Calculated properties

Cu3P2O8 [P2_1/c, monoclinic] | r2SCAN+U | magnetic moment: 0.08 μ_B/atom
Sr2Ir5Zn12 [R-3m] | r2SCAN | magnetic moment: 0.04 μ_B/atom
CoSrBaO4 [P2_1/m, monoclinic] | r2SCAN+U | magnetic moment: 0.00 μ_B/atom
UTlLiSe3 [Cmcm, orthorhombic] | r2SCAN+rVV10 | magnetic moment: 0.00 μ_B/atom
Cu3Ag5F12 [P-62m, hexagonal] | r2SCAN | magnetic moment: 0.20 μ_B/atom
Co3Fe2Mn [P4/mmm, tetragonal] | r2SCAN | magnetic moment: 2.33 μ_B/atom
BaCe2Se3 [P-3m1] | r2SCAN+rVV10 | magnetic moment: 0.00 μ_B/atom
NpRbCl5 [C2/c, monoclinic] | r2SCAN+rVV10 | magnetic moment: 0.00 μ_B/atom
C2H8Br3CuNO [P-1] | r2SCAN+rVV10 | magnetic moment: 0.00 μ_B/atom
RuCr [Cmmm, orthorhombic] | r2SCAN | magnetic moment: 0.00 μ_B/atom
Pd2NiNa2O6 [C2/m, monoclinic] | r2SCAN+U | magnetic moment: 0.00 μ_B/atom
FeNa6Br6Cl2 [Fm-3m, cubic] | r2SCAN+U+rVV10 | magnetic moment: 0.00 μ_B/atom
CuPdZrHf [Amm2, orthorhombic] | r2SCAN | magnetic moment: 0.00 μ_B/atom
Sr2CuO2Br2 [I4/mmm] | r2SCAN+U+rVV10 | magnetic moment: 0.00 μ_B/atom
Mo2CoS4 [C2/c, monoclinic] | r2SCAN | magnetic moment: 0.00 μ_B/atom
MoOF [P3m1] | r2SCAN+U+rVV10 | magnetic moment: 0.00 μ_B/atom